Relaxed structures from a DFT study of the etch step (*NH)2(*O)SiF + HF(g) + H2O(g) → (*NH)2SiF2 + *OH + H2O(g) (HF breaking the Si-O back bond, with H2O as the proton's relay; NH in place of two of the site's O neighbours) on α-cristobalite SiO2(101) with 4.9 single silanols per nm²

They can include metastable forms, forms that only their symmetry keeps from distorting, and reference structures, such as a clean host or a free molecule. Many lattices were held, and may come from another functional. Learned potentials proposed many of the starting structures, and made any amorphous part.

A slab (2 F, 18 H, 2 N, 61 O and 32 Si atoms), relaxed in r2SCAN+rVV10 with the first 40 atoms held:
115
Lattice="12.8567 0 0 -2.0524 12.6918 0 0 0 25" pbc="T T F"
H 7.08 2.814 6
H 3.353 5.987 6
H -0.375 9.16 6
H 8.755 12.333 6
H 1.73 0.184 6.474
H 10.859 3.357 6.474
H 7.132 6.53 6.474
H 3.405 9.703 6.474
O 5.86 1.102 7.332
O 2.133 4.275 7.332
O 11.262 7.448 7.332
O 7.535 10.621 7.332
Si 6.589 2.542 7.355
Si 2.862 5.715 7.355
Si -0.866 8.888 7.355
Si 8.264 12.061 7.355
Si 2.254 0.295 7.843
O 9.267 0.518 7.774
Si 11.383 3.467 7.843
O 5.539 3.691 7.774
Si 7.656 6.64 7.843
O 1.812 6.864 7.774
Si 3.929 9.813 7.843
O 10.941 10.037 7.774
O 0 2.816 7.898
O 9.129 5.989 7.898
O 5.402 9.162 7.898
O 1.675 12.335 7.898
Si 5.232 0.017 8.345
O 2.383 1.84 8.29
Si 1.505 3.19 8.345
O 11.512 5.013 8.29
Si 10.634 6.363 8.345
O 7.785 8.186 8.29
Si 6.907 9.536 8.345
O 4.058 11.358 8.29
O 7.806 2.577 8.414
O 4.078 5.75 8.414
O 0.351 8.923 8.414
O 9.481 12.096 8.414
Si 10.782 11.241 8.847
Si 9.102 1.715 8.86
O 10.408 2.672 8.865
Si 5.379 4.893 8.852
O 6.682 5.846 8.866
Si 1.649 8.064 8.852
O 2.955 9.022 8.876
O -0.769 12.193 8.867
O 5.252 0.626 9.84
O 1.546 3.884 9.798
O 10.636 6.991 9.833
O 6.926 10.147 9.834
O 1.438 7.491 10.347
O 10.6 10.668 10.345
O 8.894 1.139 10.353
O 5.182 4.318 10.352
O 0.165 2.161 11.171
Si 0.868 3.616 11.228
Si 4.652 0.47 11.33
O 9.172 5.337 11.266
Si 9.964 6.755 11.278
O 5.612 8.325 11.254
Si 6.222 9.832 11.252
O 3.468 1.585 11.521
H 4.123 10.458 11.524
O 4.996 10.87 11.505
O 1.985 11.662 11.456
O -0.192 4.783 11.567
O 8.964 7.981 11.614
Si 9.45 1.294 11.871
Si 5.662 4.458 11.891
Si 1.941 7.651 11.878
Si -1.75 10.881 11.867
O 10.965 0.739 11.98
O 3.413 7.018 12.05
O 7.135 3.835 12.115
O -0.263 10.271 12.061
O 9.517 2.875 12.242
Si 12.484 1.131 12.306
O 2.096 9.213 12.287
O -1.588 12.442 12.256
O 2.024 3.665 12.362
Si 8.68 4.248 12.374
O 5.758 5.98 12.384
O 11.135 6.771 12.399
Si 4.95 7.374 12.399
O 7.399 10.004 12.362
N 5.78 0.859 12.545
Si 1.267 10.595 12.454
H 5.726 1.859 12.739
Si 3.273 2.699 12.69
Si -0.405 5.891 12.736
Si 8.731 9.141 12.728
O 4.626 3.594 12.801
O 0.88 6.875 12.823
O 10.025 10.121 12.807
N 8.579 0.316 12.957
H 7.102 12.233 13.274
Si 7.003 0.283 13.562
O -0.204 1.847 13.763
O 8.872 4.906 13.85
O 5.018 8.095 13.844
O 1.343 11.16 13.978
H 0.687 1.788 14.141
O 2.87 1.988 14.1
O -0.736 5.142 14.142
H 9.765 4.859 14.217
H 5.887 8.301 14.209
O 8.382 8.474 14.169
F 4.6 11.543 14.157
H 3.316 1.165 14.333
H -0.402 4.243 14.254
H 8.776 7.622 14.382
H 2.181 11.022 14.434
F 6.915 1.256 14.819

A slab (2 F, 18 H, 2 N, 61 O and 32 Si atoms), relaxed in r2SCAN+rVV10 with the first 40 atoms held:
115
Lattice="12.8567 0 0 -2.0524 12.6918 0 0 0 25" pbc="T T F"
H 7.08 2.814 6
H 3.353 5.987 6
H -0.375 9.16 6
H 8.755 12.333 6
H 1.73 0.184 6.474
H 10.859 3.357 6.474
H 7.132 6.53 6.474
H 3.405 9.703 6.474
O 5.86 1.102 7.332
O 2.133 4.275 7.332
O 11.262 7.448 7.332
O 7.535 10.621 7.332
Si 6.589 2.542 7.355
Si 2.862 5.715 7.355
Si -0.866 8.888 7.355
Si 8.264 12.061 7.355
Si 2.254 0.294 7.843
O 9.266 0.518 7.774
Si 11.383 3.467 7.843
O 5.539 3.691 7.774
Si 7.656 6.64 7.843
O 1.812 6.864 7.774
Si 3.929 9.813 7.843
O 10.942 10.037 7.774
O 0 2.816 7.898
O 9.129 5.989 7.898
O 5.402 9.162 7.898
O 1.675 12.335 7.898
Si 5.232 0.017 8.345
O 2.383 1.84 8.29
Si 1.505 3.19 8.345
O 11.512 5.013 8.29
Si 10.634 6.363 8.345
O 7.785 8.186 8.29
Si 6.907 9.536 8.345
O 4.058 11.358 8.29
O 7.806 2.577 8.414
O 4.078 5.75 8.414
O 0.351 8.923 8.414
O 9.48 12.096 8.414
Si 5.38 4.896 8.848
Si 10.782 11.241 8.846
Si 9.1 1.71 8.865
O 10.406 2.668 8.867
O 6.682 5.849 8.866
Si 1.651 8.065 8.85
O 2.954 9.024 8.874
O -0.77 12.194 8.867
O 5.215 0.642 9.832
O 1.548 3.88 9.802
O 10.637 7.004 9.828
O 6.959 10.165 9.823
O 5.198 4.323 10.35
O 1.454 7.484 10.344
O 10.606 10.661 10.341
O 8.886 1.115 10.36
O 0.114 2.217 11.192
Si 0.862 3.649 11.235
Si 6.241 9.904 11.242
Si 4.654 0.542 11.342
O 9.137 5.416 11.287
Si 9.964 6.812 11.28
O 5.584 8.419 11.261
O 5.047 10.985 11.434
O 3.487 1.669 11.534
O -0.169 4.848 11.557
O 8.991 8.057 11.612
H 4.171 10.598 11.551
O 2.011 11.746 11.585
Si 9.449 1.334 11.868
Si 5.677 4.523 11.883
Si 1.966 7.68 11.867
Si -1.729 10.91 11.853
O 10.95 0.757 12.034
O -0.242 10.305 12.049
O 9.554 2.937 12.126
O 7.137 3.856 12.124
O 3.434 7.041 12.063
O 2.127 9.251 12.233
O -1.573 12.481 12.194
Si 12.481 1.152 12.313
H 6.139 1.95 12.31
O 5.821 6.057 12.314
N 5.873 0.975 12.45
O 2.004 3.683 12.383
Si 8.691 4.278 12.36
O 11.141 6.815 12.397
Si 4.97 7.427 12.39
O 7.411 10.057 12.358
Si 1.28 10.609 12.49
Si 3.305 2.781 12.709
Si -0.39 5.95 12.729
Si 8.746 9.211 12.728
O 4.616 3.727 12.809
O 0.895 6.934 12.827
O 10.049 10.178 12.818
N 8.568 0.473 13.054
Si 6.96 0.328 13.558
H 9.231 0.049 13.698
O -0.184 1.812 13.792
O 8.897 4.851 13.865
O 5.053 8.101 13.858
F 4.465 11.553 13.991
O 2.938 2.094 14.139
O -0.732 5.211 14.139
O 1.311 11.043 14.053
H 0.707 1.742 14.163
H 9.806 4.853 14.194
H 5.929 8.303 14.209
O 8.386 8.554 14.173
H -0.285 4.378 14.33
H 8.902 7.801 14.476
H 2.16 10.948 14.498
H 3.587 1.516 14.55
F 6.803 1.119 14.934

A slab (2 F, 18 H, 2 N, 61 O and 32 Si atoms), relaxed in r2SCAN+rVV10 with the first 40 atoms held:
115
Lattice="12.8567 0 0 -2.0524 12.6918 0 0 0 25" pbc="T T F"
H 7.08 2.814 6
H 3.353 5.987 6
H -0.375 9.16 6
H 8.755 12.333 6
H 1.73 0.184 6.474
H 10.859 3.357 6.474
H 7.132 6.53 6.474
H 3.405 9.703 6.474
O 5.86 1.102 7.332
O 2.133 4.275 7.332
O 11.262 7.448 7.332
O 7.535 10.621 7.332
Si 6.589 2.542 7.355
Si 2.862 5.715 7.355
Si -0.866 8.888 7.355
Si 8.264 12.061 7.355
Si 2.254 0.295 7.843
O 9.267 0.518 7.774
Si 11.383 3.467 7.843
O 5.539 3.691 7.774
Si 7.656 6.64 7.843
O 1.812 6.864 7.774
Si 3.929 9.813 7.843
O 10.941 10.037 7.774
O 0 2.816 7.898
O 9.129 5.989 7.898
O 5.402 9.162 7.898
O 1.675 12.335 7.898
Si 5.232 0.017 8.345
O 2.383 1.84 8.29
Si 1.505 3.19 8.345
O 11.512 5.013 8.29
Si 10.634 6.363 8.345
O 7.785 8.186 8.29
Si 6.907 9.536 8.345
O 4.058 11.358 8.29
O 7.806 2.577 8.414
O 4.078 5.75 8.414
O 0.351 8.923 8.414
O 9.481 12.096 8.414
Si 1.651 8.066 8.847
Si 10.781 11.239 8.849
Si 9.101 1.712 8.87
O 10.407 2.667 8.864
Si 5.38 4.891 8.855
O 6.681 5.847 8.863
O 2.956 9.023 8.873
O -0.774 12.195 8.866
O 5.156 0.682 9.808
O 1.562 3.869 9.806
O 10.674 7.035 9.812
O 6.946 10.161 9.828
O 1.463 7.48 10.341
O 10.593 10.661 10.346
O 8.914 1.141 10.385
O 5.213 4.313 10.359
O 0.161 2.208 11.229
O 9.138 5.492 11.247
O 5.724 8.252 11.209
Si 6.273 9.776 11.24
Si 4.597 0.442 11.307
Si 0.912 3.638 11.256
Si 10.008 6.854 11.264
O 1.783 11.691 11.306
O 4.988 10.737 11.492
O -0.114 4.839 11.59
O 9.05 8.105 11.601
O 3.528 1.571 11.741
H 4.153 10.288 11.678
H 4.561 12.505 11.697
Si 9.503 1.452 11.876
Si 5.743 4.436 11.888
Si 2.002 7.682 11.853
Si -1.747 10.895 11.862
O 9.708 3.056 12.018
O 3.477 7.053 12.028
O 10.966 0.785 12.079
O 7.23 3.828 12.065
O -0.297 10.211 12.08
N 6.003 0.443 12.241
O 2.147 9.264 12.203
O -1.555 12.463 12.194
Si 12.513 1.142 12.344
Si 8.753 4.326 12.307
O 2.076 3.676 12.381
O 5.836 5.961 12.386
O 11.186 6.825 12.378
Si 5.029 7.349 12.372
O 7.403 10.018 12.372
Si 1.239 10.604 12.378
Si -0.348 5.963 12.734
Si 3.352 2.78 12.805
O 4.703 3.649 12.837
O 0.944 6.941 12.832
Si 8.757 9.209 12.75
O 10.019 10.219 12.853
N 8.561 0.789 13.142
Si 6.931 0.701 13.604
H 9.171 0.299 13.791
O -0.132 1.783 13.827
O 8.958 4.882 13.821
O 5.101 8.116 13.796
O 1.383 11.181 13.89
H 9.868 4.873 14.148
H 0.766 1.737 14.188
O -0.707 5.256 14.157
H 5.976 8.283 14.17
O 8.402 8.505 14.172
O 2.946 2.221 14.28
F 6.367 1.929 14.435
H -0.242 4.443 14.382
H 8.906 7.733 14.446
H 2.203 10.997 14.359
F 4.785 12.196 14.656
H 3.617 1.756 14.789
